First-principles data

When the third transition state in the aqueous cleavage of the Zr-O bond of Zr(OH)F2-OZr(OH)3 (a cluster model of ZrO2) by H2O2 (keeping its O-O bond) (3 further explicit waters, etchant at 1 mol/L, a path on which the metal first binds the new group; at this point: 2 H transfers) is calculated with ωB97M-V/SMD//B3LYP-D4, the Zr–O(leaving group) Wiberg bond index is 0.59, the net atomic charge of the zirconium centre from intrinsic atomic orbitals is 1.74 e and the leaving O atom charge (IAO) is -0.86 e. We ran ωB97M-V/SMD//B3LYP-D4 on the fourth transition state in the aqueous cleavage of the Zr-O bond of ZrF3-OSi(OH)3 (a cluster model of a silicate of Zr) by HF with H3O⁺ (3 further explicit waters, etchant at 1 mol/L, its parts already together, a path on which the metal first binds the new group; at this point: Zr-O breaks) and found that its Zr–O(leaving group) Wiberg bond index is 0.08, its net atomic charge of the zirconium centre from intrinsic atomic orbitals is 1.92 e and its leaving O atom charge (IAO) is -0.88 e. We ran ωB97M-V/SMD//B3LYP-D4 on TS3 for Zr–O cleavage by HF in the ZrO₂ cluster model Zr(OH)₃-OZr(OH)₃ in aqueous solution (4 further explicit waters, etchant at 1 mol/L, a path on which the metal first binds the new group; at this point: 2 H transfers) and found that its Zr–O(leaving group) Wiberg bond index is 0.31, its net atomic charge of the zirconium centre from intrinsic atomic orbitals is 1.76 e and its leaving O atom charge (IAO) is -0.78 e.